Simulation summary

According to HSE06, ordered CaSe0.5Te0.5 (No. 166) has a calculated band gap of 2.36 eV.

According to HSE06, fergusonite LuNbO4 (No. 15) (under uniaxial strain of +2.4% in the [100] direction) has a calculated band gap of 5.36 eV.

According to HSE06, Cu7Ga (Fm-3m) (on the lattice of Cu7Si) has a calculated band gap of 0.00 eV.

According to HSE06, LiAg2Si (No. 225) has a calculated band gap of 0.00 eV.

According to ωB97X, Kr (No. 194) (at a pressure of 1 GPa) has a calculated band gap of 13.04 eV. Experimentally, Kr (solid, Fm-3m) at ambient pressure has a band gap of 11.61 eV.

At the HSE03 level, HfTi2GeO8 (Cmmm) (on the lattice of HfSn2GeO8) shows a calculated band gap of 3.00 eV.

According to ωB97X, LiLa2AuO2Se2 (No. 115) has a calculated band gap of 6.91 eV.

According to HSE06, Pt5Pd (No. 65) (shear strain of +4.5% between the [001] and [100] directions) has a calculated band gap of 0.00 eV.